{"compound": "TaV2W2Si10", "space_group": "No. 139", "system": "Ge_Si (next to 5 Si, 4 V and 1 W), 5% Ge doping", "method": "OFR2", "density of electronic states g(E) within roughly 0.4 eV on either side of the Fermi level [states/eV per atom]": 0.286}
{"compound": "Ir2Ga", "space_group": "No. 10", "system": "Pd_Ir (next to 6 Ga and 7 Ir), 1 out of 16", "method": "r2SCAN+rVV10", "density of electronic states g(E) within roughly 0.4 eV on either side of the Fermi level [states/eV per atom]": 0.499}
{"compound": "SrCa2In2Ge", "space_group": "No. 63", "system": "V_Ge⁰, pure-element reservoirs, 36-atom supercell", "method": "hybrid DFT (HSE06)", "remark": "doubtful: it includes the strain energy of another functional's geometry", "ΔE_f [eV]": 1.85}
{"compound": "Mg2RuIn", "space_group": "No. 194", "system": "(0001) surface, film thickness 4.2 Å", "method": "DFT (r2SCAN)", "surface formation energy [J m⁻²]": 1.05}
{"compound": "LaAl3Ge2", "space_group": "No. 194", "system": "Zn_Al (7-fold site), 1 out of 18", "method": "hybrid DFT (HSE06)", "density of electronic states g(E) within roughly 0.4 eV on either side of the Fermi level [states/eV per atom]": 0.369}
{"compound": "Sn3GeC4", "space_group": "Cm", "method": "hybrid DFT (HSE06)", "remark": "doubtful: it includes the strain energy of another functional's geometry", "energy relative to the composition-weighted average of GeC and SnC in their Cmmm forms [meV/atom]": 25.77}
{"compound": "CdHgZn2Te4", "space_group": "Amm2", "system": "neutral Cd vacancy, 32-atom cell, from the pure elements", "method": "DFT (r2SCAN)", "ΔE_f [eV]": 2.60}
{"compound": "Sr2La2O5", "space_group": "No. 64", "system": "(001) surface, film thickness 10.2 Å", "method": "hybrid DFT (HSE06)", "electron affinity χ [eV]": 1.07}